First-principles data

With r2SCAN, we obtain for cubic Hf6PtAu (Pm-3) an elastic constant (C11) of 254 GPa, an elastic constant (C12) of 89.7 GPa and an elastic constant (C44) of 38.9 GPa. With r2SCAN, we obtain for SnP7 (P21/c) an elastic constant (C46) of 3.5 GPa. Calculations on monoclinic CsAuTe3 (C2/c) with r2SCAN+rVV10 yield an elastic constant (C44) of 5.1 GPa, an elastic constant (C55) of 13.2 GPa, an elastic constant (C66) of 10.1 GPa, an elastic constant (C15) of -5.9 GPa, an elastic constant (C25) of 4.3 GPa and an elastic constant (C35) of -7.9 GPa. With r2SCAN+U, we obtain for NiSiO3 (C2/c) an elastic constant (C11) of 205 GPa, an elastic constant (C12) of 102 GPa, an elastic constant (C13) of 113 GPa, an elastic constant (C22) of 176 GPa, an elastic constant (C23) of 67.7 GPa and an elastic constant (C33) of 201 GPa. With r2SCAN, we obtain for tetragonal AgAu2Zn5 (I4/mmm) (remark: elastically unstable) an elastic constant (C11) of 152 GPa, an elastic constant (C12) of 66.4 GPa, an elastic constant (C13) of 113 GPa, an elastic constant (C33) of 149 GPa, an elastic constant (C44) of 49.4 GPa and an elastic constant (C66) of -2.6 GPa. With r2SCAN, we obtain for trigonal TiMoGaC (P-3m1) an elastic constant (C11) of 327 GPa, an elastic constant (C12) of 84.7 GPa, an elastic constant (C13) of 118 GPa, an elastic constant (C33) of 307 GPa, an elastic constant (C44) of 139 GPa and an elastic constant (C14) of 0.8 GPa. Calculations on cubic Ni6Ga2B (Fm-3m) with r2SCAN yield an elastic constant (C11) of 284 GPa, an elastic constant (C12) of 161 GPa and an elastic constant (C44) of 56.1 GPa. Calculations on tetragonal Cd2SnSiP4 (I-4) with r2SCAN yield an elastic constant (C16) of 0.8 GPa. With r2SCAN+U, we obtain for monoclinic CaFeSbO5 (C2/c) (remark: elastically unstable) an elastic constant (C11) of 134 GPa, an elastic constant (C12) of 73.6 GPa, an elastic constant (C13) of 58.1 GPa, an elastic constant (C22) of 251 GPa, an elastic constant (C23) of 83.5 GPa and an elastic constant (C33) of 211 GPa. Calculations on popovite (Cu5O2(AsO4)2) with r2SCAN yield an elastic constant (C11) of 174 GPa, an elastic constant (C12) of 97.3 GPa, an elastic constant (C13) of 86.6 GPa, an elastic constant (C22) of 163 GPa, an elastic constant (C23) of 75.6 GPa and an elastic constant (C33) of 146 GPa. Calculations on tetragonal La2FePt3Ge4 (P-4m2) with r2SCAN yield an elastic constant (C11) of 194 GPa, an elastic constant (C12) of 77.2 GPa, an elastic constant (C13) of 108 GPa, an elastic constant (C33) of 166 GPa, an elastic constant (C44) of 52.9 GPa and an elastic constant (C66) of 19.8 GPa. Calculations on Sc2Pd2Ga3Ge (Cm) with r2SCAN yield an elastic constant (C11) of 212 GPa, an elastic constant (C12) of 72.7 GPa, an elastic constant (C13) of 73.4 GPa, an elastic constant (C22) of 204 GPa, an elastic constant (C23) of 102 GPa and an elastic constant (C33) of 173 GPa. With r2SCAN, we obtain for hexagonal Zr2Nb3Ru (P63/mmc) an elastic constant (C11) of 241 GPa, an elastic constant (C12) of 112 GPa, an elastic constant (C13) of 128 GPa, an elastic constant (C33) of 262 GPa and an elastic constant (C44) of 48.4 GPa. With r2SCAN, we obtain for TaFeRh6 (P4/mmm) an elastic constant (C11) of 479 GPa, an elastic constant (C12) of 114 GPa, an elastic constant (C13) of 201 GPa, an elastic constant (C33) of 396 GPa, an elastic constant (C44) of 186 GPa and an elastic constant (C66) of 95.2 GPa. Calculations on monoclinic Ca2WMoO6 (C2/m) with r2SCAN+U yield an elastic constant (C11) of 270 GPa, an elastic constant (C12) of 106 GPa, an elastic constant (C13) of 145 GPa, an elastic constant (C22) of 262 GPa, an elastic constant (C23) of 135 GPa and an elastic constant (C33) of 277 GPa. As measured, NaF (Fm-3m) has a C11 of 97 GPa (295 K), a C12 of 24.3 GPa (villiaumite, single crystal, 298 K) and a C44 of 28 GPa (villiaumite, single crystal, 298 K). Calculations on rock-salt sodium fluoride with r2SCAN yield an elastic constant (C11) of 119 GPa, an elastic constant (C12) of 22.3 GPa and an elastic constant (C44) of 28.8 GPa. Calculations on orthorhombic La3Ga2Al9 (Immm) with r2SCAN yield an elastic constant (C11) of 122 GPa, an elastic constant (C12) of 44.9 GPa, an elastic constant (C13) of 44.3 GPa, an elastic constant (C22) of 122 GPa, an elastic constant (C23) of 48.8 GPa and an elastic constant (C33) of 119 GPa. With r2SCAN, we obtain for monoclinic HfTiNi2 (P21/m) an elastic constant (C46) of 2.6 GPa. Calculations on tetragonal BaAu4Al8Ge (P4mm) with r2SCAN yield an elastic constant (C11) of 172 GPa, an elastic constant (C12) of 43.7 GPa, an elastic constant (C13) of 65.6 GPa, an elastic constant (C33) of 125 GPa, an elastic constant (C44) of 54.6 GPa and an elastic constant (C66) of 36.6 GPa. With r2SCAN, we obtain for hexagonal Ba2Sr3Al6 (P-6m2) an elastic constant (C11) of 61.0 GPa, an elastic constant (C12) of 21.3 GPa, an elastic constant (C13) of 19.1 GPa, an elastic constant (C33) of 59.2 GPa and an elastic constant (C44) of 16.5 GPa. With r2SCAN, we obtain for orthorhombic YPt5Sn2 (Immm) an elastic constant (C11) of 196 GPa, an elastic constant (C12) of 99.1 GPa, an elastic constant (C13) of 143 GPa, an elastic constant (C22) of 299 GPa, an elastic constant (C23) of 115 GPa and an elastic constant (C33) of 253 GPa. With r2SCAN+rVV10, we obtain for double perovskite caesium sodium bismuth chloride an elastic constant (C11) of 50.2 GPa, an elastic constant (C12) of 10.3 GPa and an elastic constant (C44) of 9.6 GPa. Calculations on monoclinic Cu2Au4Zn3 (C2/m) with r2SCAN yield an elastic constant (C11) of 164 GPa, an elastic constant (C12) of 132 GPa, an elastic constant (C13) of 124 GPa, an elastic constant (C22) of 159 GPa, an elastic constant (C23) of 125 GPa and an elastic constant (C33) of 159 GPa. Calculations on rhombohedral Sc2VCo3 (R-3m) with r2SCAN yield an elastic constant (C11) of 280 GPa, an elastic constant (C12) of 86.4 GPa, an elastic constant (C13) of 108 GPa, an elastic constant (C33) of 297 GPa, an elastic constant (C44) of 38.9 GPa and an elastic constant (C14) of 6.6 GPa.